Calculated properties

the N-containing (21-31) twin boundary (TB) in HCP Ru (segregant areal density 1.07 nm^-2) was studied in DFT (PBEsol) (remark: the same calculation in r2SCAN missed its lab check), where its minimum segregation energy over all sites, relative to the most stable bulk Ru site (negative if bound) equals -1.74 eV.